Relaxed structures from a DFT study of Co on Al's site in Al7BN8 (Cm)

They can include metastable forms and reference structures, such as a clean host or a free molecule. Learned potentials proposed many of the starting structures, and made any amorphous part.

A periodic cell (Al41B6CoN48, charge +2), relaxed in r2SCAN with forces of up to 0.12 eV/Å left:
96
Lattice="9.7657 0 0.0055 4.8829 -9.1373 0.0027 -0.0177 0 -10.5579" pbc="T T T"
Al 4.856 -3.038 -10.552
N 7.99 -9.061 -10.476
Al 9.931 -9.115 -10.519
N 7.898 -6.103 -10.46
Al 9.814 -6.105 -10.506
N 12.96 -6.098 -10.536
N 8.007 -3.065 -10.534
Al 9.889 -3.059 -10.521
N 5.59 -7.635 -9.632
N 10.464 -7.595 -9.644
Al 12.318 -7.593 -9.645
Co 7.439 -7.544 -9.605
Al 2.513 -4.612 -9.634
N 10.393 -4.595 -9.613
N 5.494 -4.532 -9.63
Al 7.358 -4.486 -9.561
Al 7.36 -1.555 -9.646
Al 2.456 -1.484 -9.59
N 5.459 -1.539 -9.626
N 10.358 -1.502 -9.61
N 8.017 -7.47 -7.985
Al 9.931 -7.584 -7.89
Al 4.944 -4.586 -7.851
Al 5.01 -7.638 -7.816
N 12.86 -7.535 -7.806
N 3.041 -4.723 -7.783
Al 9.835 -4.56 -7.841
N 7.915 -4.361 -7.759
N 7.886 -1.65 -7.795
Al 9.784 -1.583 -7.847
Al 4.949 -1.512 -7.836
N 3.001 -1.434 -7.728
N 10.398 -9.116 -7
N 5.547 -6.099 -6.992
N 10.618 -6.082 -7.005
B 12.237 -6.069 -6.97
Al 7.368 -5.985 -7.002
N 10.414 -3.061 -6.967
N 5.682 -3.044 -7.007
B 7.327 -3.022 -6.987
N 0.833 -0.085 -6.971
Al 7.37 -0.006 -6.981
Al 2.48 -3.123 -6.942
B 2.316 -0.403 -6.786
N 12.735 -6.105 -5.389
N 7.85 -3.039 -5.388
N 2.949 -0.083 -5.412
Al 4.863 -6.103 -5.28
N 8.012 -6.115 -5.295
Al 9.892 -6.106 -5.262
Al 9.746 -3.06 -5.252
Al 4.873 -0.022 -5.283
N 3.117 -3.071 -5.222
Al 4.994 -3.055 -5.25
Al 0.075 -0.035 -5.219
N 7.984 -0.017 -5.248
N 10.345 -7.656 -4.358
Al 12.23 -7.66 -4.368
N 5.477 -7.613 -4.374
Al 7.344 -7.615 -4.447
N 5.487 -4.607 -4.366
Al 7.363 -4.601 -4.418
Al 7.351 -1.504 -4.351
Al 2.472 -4.561 -4.348
N 10.358 -4.566 -4.341
Al 2.474 -1.612 -4.297
N 10.366 -1.568 -4.323
N 5.47 -1.508 -4.347
Al 4.915 -7.652 -2.603
Al 9.835 -7.6 -2.58
N 7.887 -7.462 -2.579
N 7.891 -4.746 -2.554
Al 9.836 -4.596 -2.567
Al 4.923 -4.537 -2.599
Al 4.953 -1.533 -2.563
Al 9.818 -1.525 -2.554
N 12.778 -7.753 -2.52
N 3.019 -4.441 -2.502
N 3.033 -1.627 -2.466
N 7.903 -1.41 -2.508
B 7.236 -6.104 -2.097
N 5.721 -6.1 -1.81
N 5.534 -9.133 -1.714
Al 7.358 -9.097 -1.7
N 10.574 -9.134 -1.727
N 10.411 -6.101 -1.688
Al 12.265 -6.102 -1.685
N 5.532 -3.055 -1.709
Al 7.366 -3.067 -1.697
N 10.576 -3.054 -1.719
B 2.437 -3.048 -1.688
B 7.342 -0.008 -1.725
N 2.976 -3.022 -0.092
N 7.895 -0.011 -0.117
Al 5.093 -6.064 -0.01
Al 0.021 -0.027 -0.004

A periodic cell (Al41B6CoN48, charge -3, atomic moments summing to 1.2 μB), relaxed in r2SCAN with forces of up to 0.36 eV/Å left:
96
Lattice="9.7657 0 0.0055 4.8829 -9.1373 0.0027 -0.0177 0 -10.5579" pbc="T T T"
Al 9.894 -9.131 -10.519
Al 9.692 -6.162 -10.465
Al 5.032 -6.106 -10.539
Al 4.864 -3.059 -10.545
N 7.998 -3.084 -10.517
Al 9.871 -3.069 -10.522
N 3.176 -0.006 -10.55
Al 2.475 -4.602 -9.652
Al 7.363 -1.581 -9.651
N 5.161 -7.664 -9.635
N 10.545 -7.644 -9.647
Al 12.441 -7.598 -9.645
Al 7.401 -4.668 -9.597
N 10.371 -4.598 -9.631
N 5.49 -4.546 -9.634
N 5.492 -1.568 -9.631
N 10.376 -1.515 -9.636
Al 2.5 -1.427 -9.646
Co 7.65 -7.192 -9.383
Al 4.98 -7.61 -7.851
Al 9.774 -7.598 -7.932
Al 4.955 -4.582 -7.865
Al 9.784 -4.587 -7.87
Al 4.938 -1.503 -7.86
Al 9.826 -1.538 -7.861
N 3.033 -4.703 -7.801
N 7.913 -1.595 -7.806
N 3.029 -1.452 -7.792
N 12.804 -7.462 -7.721
N 7.893 -4.301 -7.73
N 7.909 -7.9 -7.595
Al 7.41 -6.109 -7.142
N 10.406 -9.124 -6.998
Al 12.242 -9.107 -6.976
N 5.545 -6.082 -6.992
N 10.583 -6.094 -7.009
B 12.211 -6.122 -7.002
Al 2.481 -3.073 -6.992
N 10.405 -3.063 -6.993
N 5.678 -3.026 -7.006
B 7.334 -3.021 -6.994
N 0.798 -0.033 -6.993
B 2.446 -0.037 -6.969
N 12.745 -6.093 -5.365
N 7.851 -3.015 -5.386
Al 9.742 -9.136 -5.286
Al 4.879 -6.095 -5.293
N 7.996 -6.085 -5.311
Al 9.865 -6.101 -5.278
N 3.11 -3.058 -5.251
Al 9.746 -3.055 -5.278
Al 4.987 -3.043 -5.262
N 2.968 -0.052 -5.339
Al 0.107 -0.015 -5.256
N 7.994 -0.005 -5.238
N 5.483 -7.598 -4.37
Al 7.37 -7.587 -4.412
N 10.368 -7.639 -4.358
Al 12.248 -7.644 -4.355
N 5.478 -4.59 -4.368
Al 7.362 -4.596 -4.423
N 10.363 -4.556 -4.354
Al 2.476 -4.55 -4.365
Al 7.357 -1.495 -4.352
Al 2.476 -1.575 -4.338
N 10.36 -1.564 -4.345
N 5.475 -1.501 -4.349
Al 4.949 -7.632 -2.584
Al 9.823 -7.609 -2.573
N 7.915 -7.503 -2.586
N 7.909 -4.662 -2.607
Al 4.938 -4.565 -2.585
Al 9.815 -4.602 -2.565
Al 4.936 -1.539 -2.563
Al 9.833 -1.523 -2.565
N 12.8 -7.741 -2.523
N 3.023 -4.45 -2.534
N 3.023 -1.665 -2.512
N 7.916 -1.423 -2.523
N 5.684 -6.094 -1.779
B 7.332 -6.08 -1.774
Al 7.399 -9.098 -1.656
N 10.406 -6.108 -1.692
Al 12.244 -6.098 -1.687
N 5.535 -3.057 -1.715
Al 7.382 -3.078 -1.69
N 10.576 -3.057 -1.73
B 2.453 -3.04 -1.702
N 0.668 -0.006 -1.732
N 5.708 -0.013 -1.75
B 7.333 -0.039 -1.701
N 7.859 -5.985 -0.351
N 7.876 -0.073 -0.178
N 2.982 -3.042 -0.125
N 12.914 -6.045 -0.004
Al 9.774 -0.023 -0.005

A periodic cell (Al41B6CoN48, charge -4), relaxed in r2SCAN with forces of up to 0.45 eV/Å left:
96
Lattice="9.7657 0 0.0055 4.8829 -9.1373 0.0027 -0.0177 0 -10.5579" pbc="T T T"
Al 0.033 -0.011 -10.554
Al 9.9 -9.128 -10.52
Al 5.105 -6.114 -10.523
N 12.944 -6.067 -10.548
N 8.004 -3.091 -10.502
Al 9.877 -3.081 -10.514
Al 4.871 -3.048 -10.545
Al 9.636 -6.188 -10.418
N 10.572 -7.664 -9.656
Al 2.495 -4.615 -9.652
N 5.327 -7.668 -9.634
Al 12.419 -7.6 -9.643
Al 7.395 -4.715 -9.564
N 10.397 -4.604 -9.636
N 5.477 -4.524 -9.63
N 5.508 -1.562 -9.632
Al 7.381 -1.581 -9.647
N 10.385 -1.523 -9.631
Al 2.508 -1.417 -9.644
Co 7.64 -7.096 -9.336
Al 9.702 -7.571 -7.981
Al 5.039 -7.604 -7.863
Al 4.97 -4.576 -7.859
Al 9.765 -4.615 -7.886
Al 4.943 -1.49 -7.862
Al 9.83 -1.546 -7.855
N 3.044 -4.707 -7.794
N 7.918 -1.578 -7.799
N 3.038 -1.472 -7.797
N 12.844 -7.464 -7.743
N 7.892 -4.252 -7.709
N 7.895 -7.92 -7.536
Al 7.409 -6.107 -7.204
N 10.407 -9.103 -7.012
Al 12.243 -9.085 -6.984
N 5.542 -6.07 -6.975
N 10.605 -6.1 -7.012
B 12.223 -6.115 -7.013
Al 2.482 -3.081 -6.992
N 10.406 -3.078 -6.995
N 5.678 -3.008 -6.999
B 7.34 -2.993 -6.989
N 0.794 -0.045 -6.983
B 2.444 -0.029 -6.945
N 12.753 -6.094 -5.36
N 7.856 -2.998 -5.375
Al 9.744 -9.126 -5.299
Al 4.885 -6.092 -5.286
N 7.999 -6.075 -5.33
Al 9.867 -6.103 -5.291
Al 9.751 -3.061 -5.278
Al 4.988 -3.034 -5.26
N 2.972 -0.065 -5.321
Al 0.107 -0.015 -5.253
N 12.877 -9.133 -5.234
N 3.111 -3.064 -5.247
N 5.493 -7.599 -4.37
Al 7.385 -7.581 -4.426
N 10.375 -7.636 -4.358
Al 2.483 -4.557 -4.357
N 5.485 -4.581 -4.367
Al 7.371 -4.59 -4.438
N 10.373 -4.561 -4.352
Al 12.252 -7.638 -4.35
Al 2.482 -1.58 -4.33
N 10.364 -1.567 -4.341
N 5.483 -1.492 -4.349
Al 7.364 -1.486 -4.344
Al 4.962 -7.631 -2.582
Al 9.833 -7.604 -2.568
N 7.927 -7.509 -2.6
Al 4.943 -4.562 -2.584
N 7.918 -4.645 -2.628
Al 9.823 -4.614 -2.557
Al 4.944 -1.534 -2.562
Al 9.841 -1.527 -2.559
N 12.812 -7.748 -2.518
N 3.03 -4.456 -2.524
N 3.03 -1.67 -2.508
N 7.925 -1.418 -2.513
N 5.686 -6.089 -1.79
B 7.337 -6.052 -1.783
Al 7.411 -9.088 -1.654
N 10.417 -6.114 -1.672
Al 12.255 -6.106 -1.666
N 5.545 -3.053 -1.716
Al 7.394 -3.086 -1.676
N 10.584 -3.06 -1.726
B 2.459 -3.037 -1.692
N 0.68 -0.009 -1.735
N 5.727 -0.014 -1.749
B 7.355 -0.031 -1.699
N 7.855 -5.939 -0.395
N 7.917 -0.062 -0.162
N 2.99 -3.043 -0.123
N 3.212 -0.011 0.002

A periodic cell (Al104B15CoN120, atomic moments summing to 3.6 μB), relaxed in r2SCAN:
240
Lattice="9.7746 -9.1373 5.2844 -9.7746 -9.1373 -5.2844 4.8652 -9.1373 -10.5552" pbc="T T T"
Al 0.058 -22.855 -13.138
Al 0.061 -19.79 -13.137
N -1.856 -19.679 -13.076
Al 0.064 -16.77 -13.134
Al -4.826 -16.738 -13.127
Al 0.061 -13.696 -13.137
N -1.854 -16.919 -13.01
N 0.811 -21.322 -12.293
B -2.44 -18.281 -12.263
N 0.649 -18.28 -12.27
N -4.235 -15.227 -12.27
Al -2.396 -15.231 -12.259
N 0.808 -15.231 -12.294
N 2.969 -21.32 -10.678
N -1.916 -18.285 -10.662
N 2.968 -15.229 -10.678
N -1.914 -12.184 -10.682
Al -0.016 -18.278 -10.553
Al -4.897 -15.227 -10.555
Al -0.014 -12.183 -10.558
N 3.123 -24.36 -10.539
Al 0.119 -21.322 -10.535
N 3.126 -18.275 -10.534
N -1.757 -15.229 -10.532
Al 0.12 -15.23 -10.535
N 3.127 -12.183 -10.536
N 5.444 -25.901 -9.628
Al 2.484 -22.875 -9.644
N 5.488 -22.814 -9.634
N 0.606 -19.774 -9.635
Al 2.487 -19.766 -9.644
N 5.487 -19.822 -9.635
N 0.604 -16.779 -9.637
Al 2.486 -16.785 -9.645
N -4.28 -16.726 -9.638
Al -2.398 -16.722 -9.644
N 5.487 -16.725 -9.635
N -4.278 -13.729 -9.637
Al -2.397 -13.737 -9.645
N 0.605 -13.68 -9.638
Al 2.487 -13.673 -9.646
N 5.487 -13.73 -9.635
N 0.606 -10.687 -9.639
Al 2.488 -10.692 -9.646
N 5.488 -10.63 -9.633
Al 4.95 -22.856 -7.855
Al 0.068 -19.811 -7.857
Al 4.95 -19.787 -7.856
Al 9.833 -19.81 -7.854
Al 4.951 -16.764 -7.856
Al 0.068 -16.741 -7.859
Al 9.833 -16.741 -7.854
Al -4.815 -13.691 -7.859
Al 0.068 -13.717 -7.859
Al 4.951 -13.695 -7.857
Al -4.815 -10.668 -7.861
Al 4.951 -10.67 -7.853
Al 0.07 -10.649 -7.86
N 3.034 -22.969 -7.799
N 7.918 -22.725 -7.8
N 7.915 -19.924 -7.797
N 3.033 -19.674 -7.8
N 3.034 -16.877 -7.801
N -1.85 -16.626 -7.8
N 7.916 -16.628 -7.798
N -1.849 -13.83 -7.801
N 7.916 -13.832 -7.797
N 3.033 -13.581 -7.801
N -6.733 -10.781 -7.805
N 3.033 -10.784 -7.801
N -1.846 -10.535 -7.803
N 3.03 -7.489 -7.793
N 0.656 -21.321 -6.992
Al 2.497 -21.321 -6.98
N 5.702 -21.321 -7.013
B 7.331 -21.321 -6.995
N 10.421 -21.321 -6.99
N 0.819 -18.275 -7.016
B 2.449 -18.275 -6.999
N 5.539 -18.276 -6.992
Al 7.38 -18.275 -6.979
N 10.584 -18.276 -7.012
N -4.064 -15.227 -7.018
B -2.434 -15.228 -6.999
N 0.655 -15.229 -6.996
Al 2.496 -15.229 -6.985
N 5.702 -15.229 -7.014
B 7.333 -15.23 -6.995
N 10.42 -15.23 -6.991
B -7.317 -12.179 -7.001
N -4.227 -12.179 -6.996
Al -2.386 -12.181 -6.984
N 0.82 -12.183 -7.018
B 2.45 -12.182 -7.001
N 5.538 -12.184 -6.992
Al 7.379 -12.186 -6.977
N -4.055 -9.135 -7.024
B -2.428 -9.136 -7.004
N 0.656 -9.138 -6.994
Al 2.496 -9.138 -6.979
N 5.698 -9.141 -7.005
N 2.977 -18.274 -5.402
N 12.743 -18.276 -5.397
N -1.907 -15.228 -5.401
N 7.862 -15.23 -5.397
N -6.79 -12.179 -5.402
N 2.977 -12.18 -5.403
N -1.905 -9.136 -5.401
N 2.978 -6.089 -5.396
N 3.134 -21.319 -5.254
Al 5.011 -21.319 -5.254
Al 0.128 -18.274 -5.258
Al 4.877 -18.274 -5.277
N 8.019 -18.275 -5.253
Al 9.898 -18.274 -5.252
Al -0.008 -15.228 -5.28
N 3.135 -15.228 -5.26
Al 5.012 -15.229 -5.257
Al 9.763 -15.23 -5.273
Al -4.889 -12.179 -5.279
N -1.746 -12.183 -5.26
Al 0.13 -12.182 -5.26
Al 4.877 -12.184 -5.276
N 8.017 -12.185 -5.251
N -6.593 -9.158 -5.276
Al -9.768 -9.136 -5.285
Al -4.729 -9.139 -5.261
Al -0.005 -9.137 -5.278
N 3.133 -9.136 -5.252
Al 0.13 -6.09 -5.256
Al 5.01 -9.139 -5.25
N 0.613 -19.822 -4.358
Al 2.495 -19.827 -4.366
N 5.498 -19.771 -4.356
Al 7.379 -19.765 -4.363
Al -2.389 -16.784 -4.369
N 5.499 -16.777 -4.359
Al 7.38 -16.784 -4.364
N 0.613 -16.725 -4.362
Al 2.494 -16.719 -4.372
N 10.385 -16.726 -4.353
Al 12.27 -16.718 -4.361
N -4.27 -13.679 -4.361
Al -2.389 -13.672 -4.37
N 0.613 -13.731 -4.363
Al 2.494 -13.735 -4.376
N 5.499 -13.681 -4.358
Al 7.379 -13.676 -4.363
N 10.378 -13.732 -4.351
N -4.259 -10.689 -4.357
Al -2.382 -10.694 -4.366
N 5.494 -10.689 -4.353
Al 7.376 -10.699 -4.354
Al -7.274 -10.618 -4.364
N 0.613 -10.634 -4.358
Al 2.495 -10.628 -4.365
N -4.266 -7.587 -4.357
Al -2.383 -7.58 -4.366
N 0.612 -7.639 -4.357
Al 2.494 -7.645 -4.364
N 0.614 -4.542 -4.356
Al 2.495 -4.534 -4.363
Co -7.253 -7.617 -4.349
Al 0.074 -16.761 -2.583
Al 9.848 -16.762 -2.575
Al 4.96 -16.741 -2.581
Al 0.074 -13.692 -2.585
Al 4.959 -13.717 -2.581
Al 9.842 -13.694 -2.573
Al 0.079 -10.671 -2.579
Al 4.958 -10.649 -2.575
Al 0.077 -7.602 -2.578
Al 4.959 -7.624 -2.575
Al 0.076 -4.579 -2.579
N -1.842 -16.877 -2.525
N 7.93 -16.876 -2.519
N 3.043 -16.624 -2.532
N 3.042 -13.821 -2.54
N -1.842 -13.579 -2.526
N 7.925 -13.582 -2.517
N -1.838 -10.785 -2.522
N 7.925 -10.788 -2.513
N 3.041 -10.533 -2.519
N 3.042 -7.737 -2.519
N -1.84 -7.49 -2.522
N -1.843 -4.694 -2.524
N 3.043 -4.441 -2.518
N 0.665 -18.271 -1.715
Al 2.504 -18.264 -1.702
Al -2.379 -15.228 -1.709
N 0.822 -15.225 -1.747
B 2.456 -15.219 -1.738
N 5.548 -15.23 -1.715
Al 7.39 -15.23 -1.7
N 10.593 -15.228 -1.729
B 12.223 -15.228 -1.71
B -2.425 -12.184 -1.721
N 0.664 -12.183 -1.716
Al 2.505 -12.183 -1.706
N 5.71 -12.184 -1.733
B 7.34 -12.185 -1.714
Al -2.375 -9.139 -1.705
N 0.827 -9.136 -1.736
B 2.457 -9.136 -1.718
N 5.547 -9.137 -1.712
Al 7.388 -9.138 -1.699
B -2.426 -6.092 -1.721
N 0.664 -6.09 -1.715
Al 2.505 -6.089 -1.701
Al -2.377 -3.045 -1.706
N 0.827 -3.043 -1.736
N 2.982 -15.19 -0.188
N 7.867 -12.185 -0.115
N 2.986 -9.137 -0.12
Al 0.135 -15.217 0.014
Al 4.883 -15.235 0
N 8.027 -15.228 0.027
Al 0.003 -12.181 0
N 3.143 -12.18 0.021
Al 5.02 -12.185 0.024
Al 9.767 -12.183 0.008
Al 0.138 -9.136 0.022
Al 4.885 -9.137 0.003
N 8.025 -9.137 0.026
Al 0.003 -6.09 0.001
N 3.143 -6.09 0.025
Al 5.02 -6.09 0.025
Al 0.139 -3.043 0.022
Al 2.501 -13.672 0.911
N 5.5 -13.737 0.923
Al 7.383 -13.74 0.916
Al 2.502 -10.692 0.913
N 5.504 -10.636 0.923
Al 7.386 -10.628 0.916
Al 2.503 -7.581 0.913
N 5.504 -7.64 0.922
Al 2.504 -4.598 0.914
Al 9.852 -10.646 2.705
N 7.934 -10.535 2.759
B 7.349 -9.137 3.562

A periodic cell (Al104B15CoN120, charge +2), relaxed in r2SCAN with forces of up to 0.19 eV/Å left:
240
Lattice="9.7746 -9.1373 5.2844 -9.7746 -9.1373 -5.2844 4.8652 -9.1373 -10.5552" pbc="T T T"
N -1.734 -16.47 -13.398
Al 0.071 -22.86 -13.137
Al 0.066 -19.782 -13.116
Al -4.752 -16.765 -13.101
Al 0.075 -13.659 -13.134
N -1.889 -19.698 -13.002
N 0.805 -21.316 -12.289
N 0.614 -18.231 -12.301
N -4.221 -15.226 -12.276
N 0.835 -15.19 -12.296
Al -2.403 -15.082 -12.287
B -2.573 -18.696 -12.046
N 2.971 -21.325 -10.677
N -1.937 -18.347 -10.695
N 2.971 -15.223 -10.676
N -1.91 -12.174 -10.682
Al -0.009 -18.284 -10.57
N -1.753 -15.251 -10.581
Al -4.895 -15.226 -10.555
Al -0.009 -12.171 -10.557
N 3.166 -24.38 -10.526
Al 0.126 -21.335 -10.526
N 3.115 -18.275 -10.542
Al 0.131 -15.226 -10.546
N 3.132 -12.174 -10.53
N 0.588 -16.785 -9.652
Al -2.409 -16.727 -9.665
Al -2.386 -13.738 -9.655
N 5.605 -25.899 -9.635
Al 2.498 -22.881 -9.642
N 5.508 -22.81 -9.632
N 0.601 -19.775 -9.645
Al 2.487 -19.766 -9.646
N 5.489 -19.818 -9.639
Al 2.481 -16.784 -9.65
N -4.28 -16.733 -9.648
N 5.488 -16.723 -9.639
N -4.268 -13.733 -9.645
N 0.6 -13.678 -9.643
Al 2.484 -13.668 -9.647
N 5.493 -13.725 -9.632
N 0.611 -10.678 -9.635
Al 2.485 -10.688 -9.643
N 5.486 -10.627 -9.615
Al 4.948 -22.844 -7.854
Al 0.08 -19.812 -7.856
Al 4.95 -19.779 -7.859
Al 9.841 -19.789 -7.851
Al 4.948 -16.766 -7.862
Al 0.065 -16.743 -7.866
Al 9.841 -16.735 -7.851
Al -4.807 -13.689 -7.862
Al 0.069 -13.719 -7.862
Al 4.942 -13.713 -7.857
Al -4.802 -10.668 -7.864
Al 4.911 -10.722 -7.854
Al 0.07 -10.647 -7.859
N 3.046 -22.97 -7.796
N 7.93 -22.62 -7.792
N 7.921 -19.893 -7.799
N 3.033 -19.672 -7.803
N 3.029 -16.878 -7.808
N -1.852 -16.634 -7.825
N 7.922 -16.621 -7.798
N 7.928 -13.85 -7.799
N -1.849 -13.836 -7.813
N 3.028 -13.582 -7.802
N -6.722 -10.756 -7.777
N 3.024 -10.793 -7.796
N -1.848 -10.532 -7.803
N 3.099 -7.513 -7.807
N 0.665 -21.323 -6.992
Al 2.504 -21.316 -6.975
N 5.705 -21.31 -7.016
B 7.342 -21.273 -6.998
N 10.435 -21.296 -6.985
N 0.821 -18.274 -7.021
B 2.45 -18.275 -7.005
N 5.539 -18.271 -6.995
Al 7.379 -18.26 -6.979
N 10.601 -18.263 -7.002
N -4.064 -15.227 -7.023
B -2.436 -15.228 -7.01
N 0.653 -15.233 -7.003
Al 2.492 -15.233 -6.99
N 5.705 -15.236 -7.015
B 7.337 -15.248 -6.998
N 10.434 -15.227 -6.98
B -7.316 -12.165 -6.992
N -4.225 -12.177 -6.994
Al -2.384 -12.184 -6.989
N 0.814 -12.185 -7.016
B 2.439 -12.193 -6.996
N 5.535 -12.206 -6.983
N 5.732 -9.216 -6.967
N -4.065 -9.131 -7.026
B -2.419 -9.139 -7.007
N 0.664 -9.136 -6.996
Al 2.5 -9.144 -6.982
Al 7.369 -12.274 -6.946
N 2.982 -18.274 -5.404
N 12.773 -18.262 -5.382
N -1.906 -15.23 -5.412
N 7.866 -15.238 -5.396
N 2.973 -12.183 -5.399
N -6.789 -12.141 -5.38
N -1.897 -9.148 -5.408
N 2.986 -6.091 -5.397
Al 5.021 -21.315 -5.256
Al 0.132 -18.274 -5.263
Al 4.882 -18.275 -5.281
N 8.022 -18.272 -5.254
Al 9.896 -18.27 -5.25
Al -0.009 -15.23 -5.288
N 3.136 -15.226 -5.264
Al 5.013 -15.233 -5.261
Al 9.765 -15.235 -5.269
Al -4.888 -12.179 -5.28
N -1.758 -12.183 -5.259
Al 0.12 -12.183 -5.261
Al 4.868 -12.198 -5.266
Al -9.754 -9.155 -5.293
Al -4.687 -9.113 -5.262
Al 0.004 -9.144 -5.28
N 3.122 -9.141 -5.251
Al 0.153 -6.083 -5.261
N 3.144 -21.314 -5.248
N 8.019 -12.209 -5.234
Al 4.978 -9.154 -5.206
N -6.638 -9.061 -5.203
N 0.624 -19.817 -4.356
Al 2.503 -19.821 -4.366
N 5.5 -19.768 -4.355
Al 7.382 -19.76 -4.363
Al -2.389 -16.78 -4.373
N 5.498 -16.778 -4.361
Al 7.38 -16.788 -4.364
N 0.617 -16.725 -4.364
Al 2.495 -16.72 -4.393
Al 12.267 -16.723 -4.352
N -4.271 -13.674 -4.361
Al -2.39 -13.677 -4.374
N 0.609 -13.732 -4.365
Al 2.487 -13.738 -4.384
N 5.499 -13.689 -4.355
Al -2.39 -10.695 -4.367
N 0.606 -10.64 -4.355
Al 2.482 -10.633 -4.361
N -4.184 -7.575 -4.408
Al -2.315 -7.578 -4.388
N 0.608 -7.64 -4.359
Al 2.489 -7.645 -4.362
Co -7.203 -7.516 -4.438
N 0.628 -4.537 -4.355
Al 2.505 -4.527 -4.359
N 10.395 -16.726 -4.346
Al 7.381 -13.701 -4.347
N 10.395 -13.742 -4.349
Al 7.372 -10.755 -4.302
N -4.3 -10.671 -4.349
N 5.496 -10.703 -4.34
Al -7.294 -10.614 -4.317
Al 0.069 -16.763 -2.595
Al 9.847 -16.765 -2.572
Al 4.971 -16.732 -2.591
Al 0.066 -13.682 -2.594
Al 4.967 -13.713 -2.581
Al 9.858 -13.699 -2.57
Al 0.07 -10.666 -2.578
Al 4.953 -10.651 -2.561
Al -4.692 -7.551 -2.648
Al 0.085 -7.597 -2.575
Al 4.96 -7.622 -2.574
Al 0.091 -4.571 -2.578
N -1.835 -16.872 -2.525
N 7.93 -16.878 -2.517
N 3.042 -16.606 -2.533
N 3.041 -13.838 -2.526
N -1.845 -13.58 -2.522
N 7.937 -13.583 -2.513
N -1.856 -10.78 -2.522
N 7.936 -10.792 -2.497
N 3.04 -10.535 -2.523
N 3.043 -7.734 -2.524
N -1.838 -7.479 -2.525
N -1.826 -4.681 -2.52
N 3.049 -4.423 -2.509
N 0.837 -15.226 -1.759
B 2.439 -15.231 -1.822
N 0.674 -18.263 -1.712
Al 2.5 -18.24 -1.721
Al -2.368 -15.231 -1.701
N 5.557 -15.223 -1.724
Al 7.404 -15.227 -1.703
N 10.621 -15.238 -1.735
B 12.247 -15.221 -1.708
B -2.426 -12.183 -1.718
N 0.66 -12.183 -1.718
Al 2.499 -12.177 -1.708
N 5.716 -12.185 -1.73
B 7.351 -12.187 -1.701
Al -2.384 -9.125 -1.711
N 0.826 -9.135 -1.738
B 2.456 -9.132 -1.718
N 5.55 -9.136 -1.716
Al 7.39 -9.135 -1.697
B -2.402 -6.066 -1.717
N 0.67 -6.083 -1.715
Al 2.51 -6.083 -1.702
Al -2.366 -3.031 -1.703
N 0.836 -3.031 -1.73
N 3.005 -15.207 -0.17
N 7.876 -12.178 -0.111
N 2.99 -9.129 -0.127
Al 0.166 -15.193 -0.001
Al 4.959 -15.22 0
N 8.051 -15.211 0.017
Al 0.004 -12.172 -0.001
N 3.152 -12.174 0.013
Al 5.033 -12.169 0.025
Al 9.779 -12.179 0.009
Al 0.133 -9.132 0.018
Al 4.89 -9.129 0.003
N 8.031 -9.131 0.025
Al 0.008 -6.087 0.001
N 3.146 -6.08 0.022
Al 5.023 -6.087 0.022
Al 0.14 -3.046 0.023
N 5.511 -13.722 0.926
Al 7.407 -13.73 0.92
Al 2.509 -13.616 0.946
Al 2.507 -10.673 0.911
N 5.511 -10.625 0.925
Al 7.392 -10.618 0.918
Al 2.505 -7.575 0.911
N 5.507 -7.633 0.925
Al 2.506 -4.598 0.917
Al 9.858 -10.643 2.702
N 7.946 -10.521 2.764
B 7.361 -9.127 3.557
